Calculated properties

Formula & System & Theory & Remark & ⁶⁷Zn quadrupole coupling constant (C_Q) [MHz] & Asymmetry parameter η of the electric field gradient tensor \\
\hline
amorphous InGaZnO4 (cooled at 270 K/ps) & Zn atom (bonded to 4 O; 3.90 Å from the defect) at an O vacancy (charge 0; the missing O was bonded to 2 In and 1 Zn; nearest metals Zn at 1.7 Å, In at 1.9 Å, In at 2.4 Å, Zn at 2.9 Å and Zn at 3.1 Å) & r²SCAN & such values missed their lab check; a learned potential made the glass & -26.9 & 0.56 \\